{"compound": "BaCaBiBr", "space_group": "R-3m", "system": "-3% uniaxial strain along [1-100]", "method": "DFT (r2SCAN)", "remark": "doubtful", "me* [m0]": 0.68}
{"compound": "Rb2K2MgBi2", "space_group": "R-3m", "method": "DFT (PBEsol)", "remark": "doubtful: the gap is so narrow that the bands may be inverted", "me* [m0]": 0.14}
{"compound": "C10H8As3O6Nb", "space_group": "C2", "method": "rVV10", "me* [m0]": 1.28}
{"compound": "PtS2", "space_group": "P6_3mc", "method": "r2SCAN+rVV10", "me* [m0]": 0.32}
{"compound": "bronze-phase TiO2", "expt.": "TiO2 (anatase, I41/amd): electron mass = 1 m_e (smallest effective mass, slightly oxygen-deficient)", "method": "GFN1-xTB (tight binding)", "remark": "doubtful", "me* [m0]": 2.44}
{"compound": "Ba2BiTaO6", "space_group": "C2/m", "system": "-1.5% biaxial strain in the (010) plane", "method": "DFT (r2SCAN)", "remark": "doubtful", "me* [m0]": 0.50}
{"compound": "C5FeO5", "space_group": "C2/c", "system": "at 1.5 GPa", "method": "LDA+U", "me* [m0]": 3.56}
{"compound": "ordered MgSe0.125Te0.875", "space_group": "Fmm2", "system": "+1.5% biaxial strain in the (100) plane", "method": "TASK", "remark": "doubtful", "me* [m0]": 0.33}
{"compound": "C6H16O4P2", "space_group": "P-1", "system": "at 4 GPa", "method": "r2SCAN+D3(BJ)", "me* [m0]": 0.97}
{"compound": "γ-MgH2", "system": "+1.6% uniaxial strain along [010], other dimensions held", "method": "r2SCAN+D4", "me* [m0]": 0.53}
{"compound": "hexagonal SrNiO3", "space_group": "P6_3/mmc", "system": "at 6 GPa", "method": "DFT (PBEsol)", "me* [m0]": 1.12}
{"compound": "foordite SnNb2O6", "system": "-3.6% uniaxial strain along [100]", "method": "DFT (r2SCAN)", "remark": "doubtful", "me* [m0]": 1.51}